Simulation summary

## Mg/Zr co-doped rocksalt GaN with 4.17% Mg and 4.17% Zr on the cation sites, fully relaxed, single Ga44Mg2Zr2N48 SQS
r2SCAN+rVV10 results
Bader charge of Ga (average): 1.75 e
Bader charge of Zr (average): 2.41 e
Bader charge of Mg (average): 1.72 e
Bader charge of N (average): -1.78 e

## Ga0.75Sc0.25N in the flat-layer P6_3/mmc-type hexagonal structure (planarity imposed), 16.7% of cation sites occupied by In, fully relaxed, single Ga28Sc12In8N48 SQS
r2SCAN+rVV10 results
Bader charge of Ga (average): 1.67 e
Bader charge of In (average): 1.62 e
Bader charge of Sc (average): 1.90 e
Bader charge of N (average): -1.72 e